Computed values

intermediate in the aqueous oxidation of the Si-H bond of SiH2(GeH3)-H (a cluster model of SiGe) by H2O2 with F⁻, 3 further explicit waters, etchant at 1 mol/L, its parts already together, multistep oxidation; at this point: adduct by ωB97M-V/SMD//B3LYP-D4 -> Wiberg bond order (WBO) of the silicon–hydrogen bond to the leaving group 0.90, intrinsic atomic orbital (IAO) charge on the Si center 0.67 e, charge of the departing H atom in the intrinsic atomic orbital basis -0.19 e, Wiberg index of the Si–O bond just formed 0.36
the first intermediate in the aqueous cleavage of the Si-H bond of SiF3-H by F⁻ with NH4⁺, 3 further explicit waters, etchant at 1 mol/L, its parts already together, associative path; at this point: adduct by ωB97M-V/SMD//B3LYP-D4 -> Wiberg bond order (WBO) of the silicon–hydrogen bond to the leaving group 0.84, intrinsic atomic orbital (IAO) charge on the Si center 1.80 e, charge of the departing H atom in the intrinsic atomic orbital basis -0.23 e
the second transition state in the aqueous oxidation of the Si-H bond of Si(SiH3)(OH)2-H (a cluster model of silicon) by H2O2 with HCl, 3 further explicit waters, etchant at 1 mol/L, its parts already together, multistep oxidation; at this point: H-O forms, Si-H breaks, O-O breaks and 2 H transfers by ωB97M-V/SMD//B3LYP-D4 -> Wiberg bond order (WBO) of the silicon–hydrogen bond to the leaving group 0.63, intrinsic atomic orbital (IAO) charge on the Si center 1.26 e, charge of the departing H atom in the intrinsic atomic orbital basis -0.20 e
first transition state in the aqueous cleavage of the Si-H bond of Si(SiH3)F2-H (a cluster model of silicon) by HF with H3O⁺, 3 further explicit waters, etchant at 1 mol/L, its parts already together, associative path; at this point: Si-F forms and H transfer by ωB97M-V/SMD//B3LYP-D4 -> Wiberg bond order (WBO) of the silicon–hydrogen bond to the leaving group 0.88, intrinsic atomic orbital (IAO) charge on the Si center 1.32 e, charge of the departing H atom in the intrinsic atomic orbital basis -0.19 e, Si-F Wiberg bond order (forming bond) 0.17